Computed values

Within r2SCAN ΔSCF on r2SCAN+rVV10 geometries, a surface Hf atom (bonded to 7 O; 1.9 Å below the surface's top heavy atom; one of 3 alike) of hydroxylated monoclinic HfO2(-111) surface (2.3 terminal OH/nm², 2.3 bridging OH/nm²) (remark: its lab check passed, but had no case like this; less sure for a transition metal in a compound) is found to have a core-level Hf 4f7/2 binding-energy shift (relative to the substrate's own line) of -0.05 eV, an initial-state part of the Hf 4f7/2 shift (relative to the substrate's own line) of -0.22 eV and a final-state (screening) part of the Hf 4f7/2 shift (relative to the substrate's own line) of 0.17 eV.